First-principles data

At the GGA-PBEsol level, the band of the umbrella of GeH3 bonded to Ge (one mode per cell) at the reacting site after the step GeH4(g) → GeH3* + H* (at neighbouring atoms of two dimers in one row (bare Si and bare Ge)) on clean 2×1-reconstructed Si(001) surface (computational cell 2.4 nm² in area) (remark: the product may have lower forms) shows a harmonic wavenumber of 727 cm-1.